{"formula": "gas-phase dissociative electron attachment e⁻ + Mo(NtBu)2Me2 → Mo(NtBu)Me2⁻ + NtBu", "xc": "ωB97M-V//ωB97X-D3(BJ)", "remark": "not checked against measurements; a ground state's spin is unsure", "thermodynamic energy threshold E_thr at 0 K [eV]": 4.12}
{"formula": "isolated neutral Ne–Ne atom pair", "case": "lowest electronic state found, relative to the separate atoms", "xc": "scalar-relativistic MP2", "remark": "the same calculation in r2SCAN missed its lab check on noble gases' repulsion below 80 eV", "two-body interaction energy at 0.8 Å separation [eV]": 66.73, "two-body interaction energy at 0.9 Å separation [eV]": 51.08, "two-body interaction energy at 1 Å separation [eV]": 36.40, "two-body interaction energy at 1.1 Å separation [eV]": 23.83, "two-body interaction energy at 1.2 Å separation [eV]": 15.11, "two-body interaction energy at 1.3 Å separation [eV]": 9.526}
{"formula": "a shorted capacitor of tetragonal (P4mm) KNbO3 (001) between VN(001) electrodes", "case": "17 cation planes thick, ending in KO, rock-salt VN strained to fit the film, abrupt single-domain model, polarity named as it started, planes counted from the interface that the polarization points away from", "xc": "r²SCAN+rVV10", "remark": "not checked against measurements; the film lost most of its polarization as it relaxed", "mean Bader charge per cation in cation plane 1 [e]": 0.81, "mean Bader charge per cation in cation plane 2 [e]": 2.72, "mean Bader charge per cation in cation plane 3 [e]": 0.83, "mean Bader charge per cation in cation plane 4 [e]": 2.80, "mean Bader charge per cation in cation plane 5 [e]": 0.83, "mean Bader charge per cation in cation plane 6 [e]": 2.82}
{"formula": "the gas-phase dissociative ionization e⁻ + Ru(allyl)Br(CO)3 → Ru(allyl)Br(CO)2 + CO⁺ + 2 e⁻", "xc": "r²SCAN-D4//ωB97X-D3(BJ)", "remark": "not checked against measurements", "thermodynamic energy threshold E_thr at 0 K [eV]": 15.41}
{"formula": "InGaZnO4", "sg": "P2/m", "case": "Zn on Ga's site next to Zn on Ga's site, Ga and Zn ordered in rows, charge +1, spin 3/2, about Cs symmetry, nucleus: In with 6 O at 2.16 to 2.23 Å, 3.14 Å from the atom with the most spin", "xc": "PBEsol on HSE06 geometries", "remark": "a mean over unlike nuclei or directions; the isotropic part lacks core polarization", "A_iso(¹¹⁵In) [MHz]": -20.8, "axial hyperfine parameter b for indium-115 (with A∥ = a + 2b) [MHz]": -0.25}
{"formula": "p(2×2) asymmetric-dimer reconstruction of clean Si(100)", "case": "C atom (bonded to H, 2 C and Hf; one of 5 alike) of intact adsorbed HfCp(NMe2)3, coverage 0.85 per nm²", "xc": "PBEsol ΔSCF on r²SCAN+rVV10 geometries", "remark": "its lab check passed, but had no case like this; partly dissociated, with a bond stretched by over 18%; less sure, as electrons probably drifted into a level that the hole pulls down", "carbon 1s ionisation energy referred to the adsorbate-free surface's vacuum level after calibration against a single measured line [eV]": 290.35}
{"formula": "β-Si₃N₄(0001) (6.0 NH₂/nm², 6.0 NH/nm²)", "case": "Cl atom (in Cl2Si; bonded to Si; one of 2 alike) of reacted SiCl2 (turned into Cl2H2NSi (with NH2 from the slab, on Si)), coverage 0.67 per nm²", "xc": "r²SCAN ΔSCF on r²SCAN+rVV10 geometries", "remark": "its lab check passed, but had no case like this; other products may be lower", "chlorine 2p3/2 ionisation energy referred to the adsorbate-free surface's vacuum level after calibration against a single measured line [eV]": 203.48}
{"formula": "gas-phase reaction TeCl → Te + Cl", "xc": "ωB97M-V//PBE0-D3(BJ)", "remark": "spin-orbit coupling is treated only roughly", "bond dissociation energy at 298 K (as an enthalpy) [kJ/mol]": 262.6, "reaction Gibbs free energy at 298 K and 1 bar [kJ/mol]": 234, "reaction Gibbs free energy at 500 K and 1 bar [kJ/mol]": 215, "reaction Gibbs free energy at 700 K and 1 bar [kJ/mol]": 195}
{"formula": "the reaction CHCHCCHC* → CHCCCHC* + H* on Si-terminated C49-TiSi2(021) (axes a < c < b)", "xc": "RPBE//rev-vdW-DF2", "remark": "not checked against measurements; the surface itself rearranges", "ΔEr (each adsorbed species calculated separately) [eV]": 0.73}
{"formula": "monoclinic hafnium dioxide", "case": "O-vacancy-assisted migration of O-site N, path: the lowest for long-range travel along one line, charge +1", "xc": "DFT-r2SCAN", "remark": "not checked against measurements", "Em [eV]": 2.31}
{"formula": "Mo(110) (clean surface)", "case": "O atom (bonded to C, and to 2 Mo of the surface; one of 2 alike) of intact adsorbed W(CO)6, coverage 0.89 per nm²", "xc": "r²SCAN on r²SCAN+rVV10 geometries", "remark": "partly dissociated, with a bond stretched by over 18%", "Bader atomic charge q(O) in the electronic ground state [e]": -1.13, "Bader atomic charge q(O) in the core-hole final state, hole charge counted [e]": -0.76, "Bader electrons gained by the adsorbate upon core-hole creation (overestimates the charge transfer)": 0.81}
{"formula": "amorphous In-Ga-Zn-O (In:Ga:Zn = 4:2:3)", "case": "O atom (bonded to 2 Ga and 1 Zn at 1.84 to 2.03 Å), defect-free, quenched sample 5", "xc": "DFT-r2SCAN", "remark": "such values missed their lab check; a learned potential made the glass", "¹⁷O QCC (C_Q) [MHz]": 3.47, "quadrupolar asymmetry parameter ηQ": 0.44}
{"formula": "(101̄0) surface of fluorinated wurtzite-type ZnO, 11.9 F atoms/nm²", "case": "reaction Zn(py)2* + 2 F* → Zn vacancy + ZnF2(py)2(g) (py = pyridine) at a top Zn atom (originally bonded to 4 F and 1 O), 1.34 nm² cell", "xc": "rev-vdW-DF2//r²SCAN+rVV10", "remark": "not checked against measurements; the surface is metastable, as it has a lower form", "desorption energy (E_des) of the etch product [eV]": 2.76}
{"formula": "vacuum-separated Hf₀.₅Zr₀.₅O₂ (100) slab containing 3 cation planes and constructed from the tetragonal structure (space group P42/nmc)", "case": "indexed on a 3.6 × 3.6 × 5.2 Å cell, Hf and Zr in alternate planes, bare", "xc": "PBEsol on r²SCAN+rVV10 geometries", "remark": "not checked against measurements", "bulk energy of the parent phase with respect to monoclinic P21/c bulk [meV per cation]": 106.7}
{"formula": "otherwise hydrogen-covered (0001̄) face of 4H-SiC with bilayer steps", "case": "reaction CH3Cl(g) → CH3* + Cl* (dissociative adsorption; CH3 goes to the Si atom and Cl to the C atom) at an atom of a step's edge and the lower terrace's nearest (bare Si and bare C), 2.62 nm² cell", "xc": "transition-state theory on r²SCAN+rVV10", "remark": "this method missed its lab check on barriers; a lower path may exist", "decadic logarithm of the rate per available site in 1/s, from the gas phase over the barrier, at 1 Torr and 1100 °C": 2.0, "decadic logarithm of the rate per available site in 1/s, from the gas phase over the barrier, at 1 Torr and 1350 °C": 2.1, "decadic logarithm of the rate per available site in 1/s, from the gas phase over the barrier, at 1 Torr and 1600 °C": 2.2, "log10[k(1100 °C)/s⁻¹], starting from the adsorbed state": 10.6, "log10[k(1350 °C)/s⁻¹], starting from the adsorbed state": 10.9, "log10[k(1600 °C)/s⁻¹], starting from the adsorbed state": 11.2}
{"formula": "bcc W(110) / 4 atomic planes of Mo2N (fcc metal with ordered N in half of its octahedral holes)(001) / bcc W(110) junction", "case": "listed from the bottom up, matched at 8:3:8 surface cells, strained by up to 2.7%, each crystal's close-packed rows turned from the last one's by 8° then 8°", "xc": "RPBE", "remark": "the same calculation in r2SCAN missed its lab check; an idealized interface; a layer is distorted or partly rebuilt", "interfacial adhesion energy of the top W on Mo₂N [J/m^2]": 3.85}
{"formula": "amorphous gallium-zinc oxide (1:5 Ga:Zn)", "case": "O atom (bonded to 1 Ga and 3 Zn at 1.88 to 2.02 Å), defect-free, quenched sample 1", "xc": "r²SCAN with semicore states", "remark": "such values missed their lab check; a learned potential made the glass", "¹⁷O QCC (C_Q) [MHz]": 2.96}
{"formula": "an isolated pair of neutral Cl and Sb atoms", "case": "lowest electronic state found, spin-unrestricted", "xc": "scalar-relativistic r²SCAN", "⟨S²⟩ value at R = 0.6 Å": 2.02, "⟨S²⟩ value at R = 0.7 Å": 2.01, "⟨S²⟩ value at R = 0.8 Å": 2.01, "⟨S²⟩ value at R = 0.9 Å": 2.01, "⟨S²⟩ value at R = 1 Å": 2.01, "⟨S²⟩ value at R = 1.1 Å": 2.01}
{"formula": "bare Ru(0001)", "case": "ordered monolayer of the thiol C8H18S (R-SH → RS* + ½ H2, R = octyl), 5.29 molecules per nm², 1 per cell", "xc": "optB88-vdW on rev-vdW-DF2 geometries", "remark": "this kind of calculation missed its lab check; such changes were mostly too negative; noisy by about 0.05 eV", "work function shift ΔΦ on coating [eV]": -2.42}
{"formula": "aqueous [Ni(NO2)(H2O)4]⁺", "case": "distorted octahedral, triplet, ligand bound by 2 O; ligand, in any protonation state: nitrite", "xc": "ωB97M-V/SMD//B3LYP-D4 with no outer waters", "Ni charge in Knizia's intrinsic atomic orbital scheme [e]": 1.35, "q_IAO(NO₂ ligand) [e]": -0.74, "average IAO charge per water ligand [e]": 0.10, "most positive IAO partial charge among the hydrogen atoms [e]": 0.439, "Ni spin population": 1.77}
{"formula": "wet-etch step in which H₃PO₄ in water breaks the Ge-O bond of the GeO₂ cluster model Ge(OH)F₂-OGe(OH)₃", "case": "3 further explicit waters, etchant at 1 mol/L, associative path", "xc": "ωB97M-V/SMD//B3LYP-D4", "remark": "this method missed its lab check", "Gibbs free energy of the reactant complex relative to the separated reactants at 25 °C [kJ/mol]": 7.7, "relative Gibbs energy of TS1 (Ge-O formation, 25 °C, separated reactants taken as zero) [kJ/mol]": 13.3, "free energy of intermediate 1 (adduct) at 25 °C with respect to the separated reactants [kJ/mol]": -13.0, "relative free energy of TS2 at 25 °C (Ge-O bond formation, separated reactants taken as zero) [kJ/mol]": 3.3, "G(INT2, adduct) − G(separated reactants) at 25 °C [kJ/mol]": -11.6, "ΔG(TS3, H transfer) vs. separated reactants at 25 °C [kJ/mol]": 3.3}
{"formula": "gas-phase dissociation SiI(OMe)3⁺ → SiI(OMe)2⁺ + OCH3", "xc": "ωB97M-V//ωB97X-D3(BJ)", "remark": "not checked against measurements", "dissociation energy D_0 [eV]": 2.66}
{"formula": "zinc(II) sulfide", "sg": "F4̄3m, cubic", "case": "90° Shockley partials, Burgers vector 1/6⟨112⟩, line along ⟨110⟩, glide plane (111), lowest core structure found, dipole array with cores 18 Å apart", "xc": "DFT-r2SCAN", "remark": "not checked against measurements; a split core, whose energy depends on the cell", "E_core (rc = b, mean of S and Zn cores) [eV/Å]": 0.329, "total energy per unit length of dislocation line, E_core + Eel + ESF, S/Zn core average [eV/Å]": 0.587}
{"formula": "uncovered TiN(100) vs. amorphous Si₃N₄ functionalized with NH₂ at 4.3/nm² and NH at 4.3/nm²", "case": "initial uptake of (2,4-dimethylpentadienyl)(ethylcyclopentadienyl)ruthenium after the inhibitor acetylacetone (enol) (100 Pa; a layer with a one-molecule gap in each cell wherever it stays), precursor at 10 Pa", "xc": "transition-state theory on r²SCAN+rVV10 (no better than guessing on published processes)", "remark": "this method missed its lab check on sticking probabilities; first steps on ideal surfaces, not a film's selectivity; one patch of a glass that a learned potential made; the limits are for a further step that takes 1 s or no time; the slab has a lower form; this approach missed its lab check on selectivity; uptake on Si3N4 may be too low; uptake on TiN(100) may be too low", "lower limit of lg(r_TiN(100)/r_Si₃N₄) at 150 °C": -48.9, "upper bound of the log10 uptake-rate ratio of TiN(100) to Si₃N₄ at 150 °C": -41.2}
{"formula": "alpha-quartz SiO2", "sg": "P3221", "case": "C on Si's site, net spin 1 μB at charge +1 and 0 μB at charge 0", "xc": "DFT-r2SCAN", "remark": "one vibration describes it poorly; such values missed their lab check", "1D effective phonon energy ħΩ, charge +1, +1/0 CCD [meV]": 27, "Huang–Rhys factor on the q = 0 potential energy surface, starting from the q = +1 structure": 38, "1D effective phonon energy ħΩ, charge 0, +1/0 CCD [meV]": 67, "luminescence band width at 0 K for capture of an electron by the defect with charge +1 [eV]": 0.55}
{"formula": "isolated neutral Ti–Ti atom pair", "case": "lowest electronic state found, classical scattering by the repulsive part of the potential, by centre-of-mass energy", "xc": "scalar-relativistic ωB97M-V", "remark": "not checked against measurements", "momentum-transport cross section for collisions at 100 eV [Å²]": 3.06, "momentum-transport cross section for collisions at 300 eV [Å²]": 1.83, "momentum-transport cross section for collisions at 1000 eV [Å²]": 0.971, "momentum-transport cross section for collisions at 3000 eV [Å²]": 0.460}
{"formula": "CuAu-ordered Ga₀.₅Al₀.₅As", "sg": "P4̄m2, tetragonal", "case": "substitutional F on the As site, an ordered alloy, in the growth that favours it most, with chemical potentials relative to the elements of -5.05 eV for F and -0.9 eV for As", "xc": "r²SCAN with HSE06 band edges", "remark": "not checked against measurements", "E_f(q = +2, EF = E_VBM) [eV]": 1.35, "E_f(q = +1, EF = E_VBM) [eV]": 2.14, "E_f(q = 0, EF = E_VBM) [eV]": 2.68, "E_f(q = -1, EF = E_VBM) [eV]": 4.25, "E_f(q = -2, EF = E_VBM) [eV]": 5.65, "defect formation energy with EF halfway between the VBM and CBM [eV]": 2.68}
{"formula": "ionizing collision of an electron with a free LaFCl₂ molecule producing LaCl₂ + F⁺ + 2e", "xc": "B2GP-PLYP-D3(BJ)//ωB97X-D3(BJ)", "remark": "not checked against measurements", "thermodynamic energy threshold E_thr at 0 K [eV]": 24.04}
{"formula": "the reaction SiHI* → SiI* + H* on Si-terminated TaSi2(10-12)", "xc": "optB88-vdW//rev-vdW-DF2", "remark": "not checked against measurements", "ΔEr (each adsorbed species calculated separately) [eV]": -0.29}
{"formula": "polar orthorhombic (Pca21) ZrO2 with Ti on 6.25% of the cation sites", "case": "stress-free, one quasi-random Zr30Ti2O64 cell", "xc": "r²SCAN+rVV10", "remark": "not checked against measurements", "average ion-clamped dielectric constant ε∞": 5.17}
{"formula": "Al-N3 dangling bond near the polar Al₀.₂₅Ga₀.₇₅N/Si₃N₄ interfaces", "case": "0.7 Å into the Al0.25Ga0.75N from interface 1, the metal face, (0001), of Al0.25Ga0.75N against Si3N4", "xc": "TASK", "remark": "one site in one model; the same calculation in HSE06 failed its lab check on Si and SiC", "+1/0 CTL relative to the Al₀.₂₅Ga₀.₇₅N VBM [eV]": 2.88}
{"formula": "scandium and tantalum co-doped HfO₂, monoclinic P21/c polymorph, 12.5% and 12.5% of cation sites respectively", "case": "stress-free, one quasi-random Hf24Sc4Ta4O64 cell", "xc": "HSE06 on r²SCAN+rVV10 geometries", "remark": "not checked against measurements", "calculated band gap (counting any defect levels) [eV]": 4.99}